YNi4Pb [F-43m] by DFT-r2SCAN => formation enthalpy -0.21 eV atom⁻¹
Cr₅S₇Cl [R3m] by DFT-PBE => formation enthalpy -0.70 eV atom⁻¹
Na₂SnGe₂O₇ [P1̄] by DFT-r2SCAN => formation enthalpy -1.90 eV atom⁻¹
Ba2RhIrN2 [P-3m1] by r2SCAN+rVV10 => formation enthalpy -0.63 eV atom⁻¹
CsMnFe₂F₉ [Cmmm] by DFT-r2SCAN => formation enthalpy -2.80 eV atom⁻¹
Tl₂CdSnSe₄ [C2/c] by r2SCAN+rVV10 => formation enthalpy -0.52 eV atom⁻¹
NaFe₃O₆ [R3] by DFT-r2SCAN => formation enthalpy -1.53 eV atom⁻¹
MnPd2F6 [R3] by DFT-HSE06 => formation enthalpy -1.84 eV atom⁻¹
NiMnSbO6 [Cmmm] by DFT-r2SCAN => formation enthalpy -1.53 eV atom⁻¹
CeSnI₆ [P3̄1c] by r2SCAN+rVV10 => formation enthalpy -0.97 eV atom⁻¹
As₂Te₃ [Cc] by rev-vdW-DF2 => formation enthalpy 0.05 eV atom⁻¹; vs observed: As2Te3 (C2/m): formation enthalpy -38 kJ/mol
TaVO₅ [P4/nmm] by DFT-r2SCAN => formation enthalpy -2.81 eV atom⁻¹
WPd8 [I4/mmm] by DFT-PBE => formation enthalpy -0.13 eV atom⁻¹
Sc₅Hf₂C₂N₅ [R3̄m], without spin polarization by DFT-r2SCAN => formation enthalpy -1.80 eV atom⁻¹
NaTl₂LuF₆ [Pmma] by DFT-r2SCAN => formation enthalpy -3.09 eV atom⁻¹
Cs₂NbVSe₆ [Cm] by DFT-r2SCAN => formation enthalpy -1.09 eV atom⁻¹